Computed values

Ga3ZnKP4 (space group R3m) by r²SCAN => formation energy -0.51 eV/atom
AgAl2Ge2As5 (space group C2) by r²SCAN => formation energy -0.23 eV/atom
ordered TiGe1.5Si0.5 (space group Pmma) by r²SCAN => formation energy -0.43 eV/atom
trirutile VTa2O6 by r²SCAN+U+rVV10 => formation energy -3.02 eV/atom
TiHfZn2N4 (space group Pc) by r²SCAN => formation energy -1.09 eV/atom
Cs2Er2WO12As2 (space group P212121) by PBE0 => formation energy -2.42 eV/atom
Be4ZnTe5 (space group I-4) by r²SCAN => formation energy -0.48 eV/atom
NiPa2B10 (space group Pbam) by r²SCAN => formation energy -0.57 eV/atom
AuCu6Pt (space group Fm-3m) by r²SCAN => formation energy -0.11 eV/atom
SnBi2S4 (space group Pnma) by r²SCAN => formation energy -0.43 eV/atom
HfBeSe2 (space group P63mc) by r²SCAN+rVV10 => formation energy -0.97 eV/atom
Al2Ga3ZnAs6 (space group P31m) by r²SCAN => formation energy -0.42 eV/atom